Computed values

- TiN(100)/Sb2Te2Se(0001): r2SCAN+rVV10 closest atomic contact across the interface 3.11 Å, interface dipole Δ -1.18 eV
- LaCu2(0001)/Sr4P2O(101): r2SCAN+rVV10 closest atomic contact across the interface 2.34 Å, interface dipole Δ 2.59 eV
- Pt(111)/TiO2(100) (P42/mnm): r2SCAN+rVV10 closest atomic contact across the interface 2.05 Å, interface dipole Δ 0.0959 eV
- hexagonal La(0001)/YTaO4(001): r2SCAN+rVV10 closest atomic contact across the interface 2.32 Å, interface dipole Δ -0.254 eV
- FePt(100)/Bi2Te2S(0001): r2SCAN+rVV10 closest atomic contact across the interface 2.69 Å
- I41/amd Sn(110) on P-4m2 Si3Ge(210) [diamond structure (310)]: r2SCAN+rVV10 closest atomic contact across the interface 2.58 Å, interface dipole Δ -0.517 eV
- P63/mmc Ta4AlC3(0001) on R-3c Ga2O3(01-12), fit 2: r2SCAN+rVV10 closest atomic contact across the interface 2.13 Å, interface dipole Δ 0.863 eV
- NiSb(10-10)/AlP(110), coincidence cell 4: r2SCAN+rVV10 closest atomic contact across the interface 2.41 Å, interface dipole Δ -0.0873 eV